Simulation summary

lead feldspar (PbAl2Si2O8) [C2/c] by r2SCAN meta-GGA -> ε_inf 2.89, ionic dielectric constant 6.95, index of refraction 1.70, birefringence magnitude 0.021, sub-bandgap reflectance 0.067, electronic polarizability volume 16.5 Å³ per formula unit
BaTiSiO5 [C2/c] by HSE06 hybrid DFT -> ε_inf 3.99, index of refraction 2.00, birefringence magnitude 0.211, sub-bandgap reflectance 0.111, electronic polarizability volume 12.4 Å³ per formula unit
SrB4S7 [Pmn21] by HSE06 hybrid DFT -> ε_inf 5.66, index of refraction 2.38, birefringence magnitude 0.033, sub-bandgap reflectance 0.167, electronic polarizability volume 28.2 Å³ per formula unit
wurtzite aluminum nitride [P63mc] by HSE06 hybrid DFT -> ε_inf 4.15, index of refraction 2.04, birefringence magnitude 0.044, sub-bandgap reflectance 0.117, electronic polarizability volume 2.54 Å³ per formula unit; vs lab value: electronic permittivity 4.6, refractive index 2.15 (at 413.3 nm)
ilmenite sodium bismuthate by HSE06 hybrid DFT -> ε_inf 3.77, index of refraction 1.94, birefringence magnitude 0.350, sub-bandgap reflectance 0.103, electronic polarizability volume 8.21 Å³ per formula unit
CaMgGe2O6 [C2/c] by HSE06 hybrid DFT -> ε_inf 3.05, index of refraction 1.75, birefringence magnitude 0.042, sub-bandgap reflectance 0.074, electronic polarizability volume 11.9 Å³ per formula unit
VO(PO4) (vanadyl phosphate) [P4/n] by HSE06 hybrid DFT -> ε_inf 3.78, index of refraction 1.94, birefringence magnitude 0.345, sub-bandgap reflectance 0.103, electronic polarizability volume 9.06 Å³ per formula unit
Cu(AsF6)2 (copper(II) hexafluoroarsenate) [P-1] by HSE06 hybrid DFT -> ε_inf 2.16, index of refraction 1.47, birefringence magnitude 0.033, sub-bandgap reflectance 0.036, electronic polarizability volume 11.7 Å³ per formula unit
AgBi2Se3F [P21/m] by HSE06 hybrid DFT -> ε_inf 13.1, index of refraction 3.61, birefringence magnitude 0.791, sub-bandgap reflectance 0.321, electronic polarizability volume 33.1 Å³ per formula unit
AuBrF6 [P21] by HSE06 hybrid DFT -> ε_inf 2.65, index of refraction 1.63, birefringence magnitude 0.318, sub-bandgap reflectance 0.057, electronic polarizability volume 10.3 Å³ per formula unit
ZrNb3O6 [R-3] by r2SCAN meta-GGA -> ε_inf 6.37, ionic dielectric constant 7.71, index of refraction 2.52, birefringence magnitude 0.030, sub-bandgap reflectance 0.187, electronic polarizability volume 21.5 Å³ per formula unit
GdAlO3 (gadolinium aluminate) [R-3c] by r2SCAN and HSE06 -> ε_inf 4.00, ionic dielectric constant 25.3, index of refraction 2.00, birefringence magnitude 0.036, sub-bandgap reflectance 0.111, electronic polarizability volume 6.14 Å³ per formula unit